First-principles data

At the rev-vdW-DF2 level, the surface reaction CF₃CHO_ads → CF₃CO_ads + H_ads on single-crystal Ru(0001) (remark: this method missed its lab check) shows an activation barrier from the adsorbed reactant of 0.24 eV and an energy of the transition state relative to the gas-phase reactant of -1.35 eV.

At the RPBE//rev-vdW-DF2 level, the surface reaction CHCHO_ads → C₂H₂_ads + O_ads on single-crystal Ir(111) shows an activation barrier from the adsorbed reactant of 1.51 eV.

According to rev-vdW-DF2, chlorine abstraction from adsorbed Al(CH₃CH(CH₂)CH₃)2Cl by the aluminum/iridium-terminated (110) face of IrAl to leave Al(CH₃CH(CH₂)CH₃)2 and Cl on the surface (remark: this method missed its lab check; an adsorbate has partly split; the saddle has no imaginary mode on a rigid slab; the saddle is mainly another motion than the bond's breaking) has an activation barrier from the adsorbed reactant of 0.18 eV.

At the rev-vdW-DF2 level, Ni(PF₃)₂(a) → Ni(PF₃)(a) + PF₃(a), NiAl(110), Al/Ni termination (remark: this method missed its lab check) shows an activation barrier from the adsorbed reactant of 0.54 eV.

According to rev-vdW-DF2, the reaction CH3* → CH2* + H* on Sc/Si-terminated ScSi(010) (axes c < a < b) (remark: this method missed its lab check; the program warned about an electronic state) has an activation barrier from the adsorbed reactant of 1.61 eV.

At the rev-vdW-DF2 level, the reaction SiI2N(C(CH3)(NCH(CH3)2))(CH(CH3)2)* → iPr-amd* + SiI2* on Si-terminated CoSi2(111) (iPr-amd: N,N'-diisopropylacetamidinate) (remark: this method missed its lab check) shows an activation barrier from the adsorbed reactant of 0.83 eV.

According to optB88-vdW//rev-vdW-DF2, CH₃CH₂OH* → CH₃CHOH* + H* on Rh(111) already carrying 9.9 × 10¹⁴ CO/cm² (slab area 1.01 × 10⁻¹⁴ cm² per cell) (remark: the same calculation in rev-vdW-DF2 missed its lab check on clean surfaces' barriers; the barrier may be too high, as the path starts above the reactants' lowest state; the barrier may be too low, as DFT didn't follow the whole path) has an activation barrier from the adsorbed reactant of 0.63 eV.

At the optB88-vdW//rev-vdW-DF2 level, dissociation of adsorbed Ni(CH₃NC(CH₃)NCH₂) into adsorbed Ni and adsorbed CH₃NC(CH₃)NCH₂ on Ni/Si-terminated NiSi(111) (remark: the same calculation in rev-vdW-DF2 missed its lab check; the saddle has no imaginary mode on a rigid slab) shows an activation barrier from the adsorbed reactant of 0.88 eV.

According to rev-vdW-DF2, the reaction Al(CH3)Cl* → Al(CH3)* + Cl* on Al/Rh-terminated RhAl(110) (remark: this method missed its lab check) has an activation barrier from the adsorbed reactant of 0.08 eV.

According to rev-vdW-DF2, the reaction ring-C6* → chain-C6* on Si-terminated C54-TiSi2(111) (chain-C6: a chain of bare carbon atoms, ring-C6: a ring of bare carbon atoms) (remark: this method missed its lab check; the surface itself rearranges) has an activation barrier from the adsorbed reactant of 1.08 eV.

According to RPBE//rev-vdW-DF2, the decomposition step of surface-bound cyclic CH(O)CH₂CH₂CHCHCH₂CH₂CH to cyclic C(O)CH₂CH₂CHCHCH₂CH₂CH plus adsorbed H on Cu(111) has an activation barrier from the adsorbed reactant of 1.13 eV.

At the RPBE//rev-vdW-DF2 level, the reaction CH2CH* → C2H2* + H* on Co/Si-terminated CoSi(100) shows an activation barrier from the adsorbed reactant of 1.59 eV.

At the optB88-vdW//rev-vdW-DF2 level, CHOH* dissociation to COH* and H* on the Mo/N termination of β-Mo₂N(001) (remark: the same calculation in rev-vdW-DF2 missed its lab check; the program warned about an electronic state; only an estimate, as no saddle converged) shows an activation barrier from the adsorbed reactant of 0.39 eV.

At the RPBE//rev-vdW-DF2 level, the reaction SiCl2I* → SiCl2* + I* on Si-terminated IrSi(011) (axes b < a < c) shows an activation barrier from the adsorbed reactant of 0.17 eV.

According to r2SCAN+rVV10//rev-vdW-DF2, N atom transfer from adsorbed CH₂N to the Si-terminated TaSi₂(101̄2) surface, leaving CH₂* (remark: the same calculation in rev-vdW-DF2 missed its lab check; the surface itself rearranges) has an activation barrier from the adsorbed reactant of 0.91 eV.

According to optB88-vdW//rev-vdW-DF2, the reaction SiI* → I* + Si* on Si-terminated Mo3Si(110) (remark: the same calculation in rev-vdW-DF2 missed its lab check; the saddle has no imaginary mode on a rigid slab; the saddle is mainly another motion than the bond's breaking) has an activation barrier from the adsorbed reactant of 0.23 eV.